r²SCAN gives As substituting for P in Y2PTe [R-3m] (25% As) a density of electronic states g(E) within roughly 0.4 eV on either side of the Fermi level of 0.347 states/eV per atom.